With G0W0@ωB97X-D3(BJ)//ωB97X-D3(BJ), we obtain for gaseous InCl2(StBu) (name: (tert-butanethiolato)dichloroindium) (remark: not checked against measurements) an ionization energy of occupied level 14, counted from the highest, degenerate levels grouped of 21.8 eV, an ionization energy of occupied level 15, counted from the highest, degenerate levels grouped of 22.9 eV, an ionization energy of occupied level 16, counted from the highest, degenerate levels grouped of 23.8 eV, an ionization energy of occupied level 17, counted from the highest, degenerate levels grouped of 24.4 eV, an ionization energy of occupied level 18, counted from the highest, degenerate levels grouped of 25.7 eV and an ionization energy of occupied level 19, counted from the highest, degenerate levels grouped of 25.7 eV.
With G0W0@ωB97X-D3(BJ)//ωB97X-D3(BJ), we obtain for gaseous SnMe3(OPh) (name: trimethyl(phenoxo)tin) (remark: not checked against measurements) an ionization energy of occupied level 14, counted from the highest, degenerate levels grouped of 16.2 eV, an ionization energy of occupied level 15, counted from the highest, degenerate levels grouped of 17.1 eV, an ionization energy of occupied level 16, counted from the highest, degenerate levels grouped of 19.0 eV, an ionization energy of occupied level 17, counted from the highest, degenerate levels grouped of 19.5 eV, an ionization energy of occupied level 18, counted from the highest, degenerate levels grouped of 22.4 eV and an ionization energy of occupied level 19, counted from the highest, degenerate levels grouped of 23.0 eV.
With G0W0@ωB97X-D3(BJ)//ωB97X-D3(BJ), we obtain for gaseous Mg(OH)(hfac) (name: (hexafluoroacetylacetonato)(hydroxo)magnesium) (remark: not checked against measurements) an ionization energy of occupied level 14, counted from the highest, degenerate levels grouped of 17.8 eV, an ionization energy of occupied level 15, counted from the highest, degenerate levels grouped of 19.0 eV, an ionization energy of occupied level 16, counted from the highest, degenerate levels grouped of 19.0 eV, an ionization energy of occupied level 17, counted from the highest, degenerate levels grouped of 20.8 eV, an ionization energy of occupied level 18, counted from the highest, degenerate levels grouped of 21.5 eV and an ionization energy of occupied level 19, counted from the highest, degenerate levels grouped of 22.5 eV.
Calculations on gaseous SnF4(PMe3) (name: tetrafluoro(trimethylphosphine)tin) with G0W0@ωB97X-D3(BJ)//ωB97X-D3(BJ) (remark: not checked against measurements) yield an ionization energy of occupied level 14, counted from the highest, degenerate levels grouped of 24.0 eV, an ionization energy of occupied level 15, counted from the highest, degenerate levels grouped of 25.9 eV, an ionization energy of occupied level 16, counted from the highest, degenerate levels grouped of 34.8 eV and an ionization energy of occupied level 17, counted from the highest, degenerate levels grouped of 35.4 eV.
With G0W0@ωB97X-D3(BJ)//ωB97X-D3(BJ), we obtain for gaseous B(allyl)Cl2 (name: (allyl)dichloroborane) (remark: not checked against measurements) an ionization energy of occupied level 14, counted from the highest, degenerate levels grouped of 22.6 eV, an ionization energy of occupied level 15, counted from the highest, degenerate levels grouped of 25.3 eV, an ionization energy of occupied level 16, counted from the highest, degenerate levels grouped of 25.5 eV and an ionization energy of occupied level 17, counted from the highest, degenerate levels grouped of 26.5 eV.